Computed values

compound, space group, system, functional, result
CuSnO2, P4mm, "sheet, 2 layers", PBE+D3(BJ), average nearest-neighbor distance 2.023 Å; vertical height h between the lowest and highest atoms 5.936 Å; average layer spacing d_avg 4.382 Å
HgSe(10-10) slab, "P3221, No. 154", slab thickness = 12.4 Å, DFT-PBE, average nearest-neighbor distance 2.501 Å; extent of the slab's atomic coordinates along the surface normal 13.75 Å; shortest interatomic contact 2.486 Å
tetragonal FeTe, P4/nmm, "sheet, 3 layers", rev-vdW-DF2, average nearest-neighbor distance 2.560 Å; vertical height h between the lowest and highest atoms 16.81 Å; average layer spacing d_avg 6.565 Å
ZrTiN2(110) slab, "P4/mmm, No. 123", slab thickness = 6.6 Å, DFT-PBEsol, average nearest-neighbor distance 2.133 Å; extent of the slab's atomic coordinates along the surface normal 4.579 Å; shortest interatomic contact 1.993 Å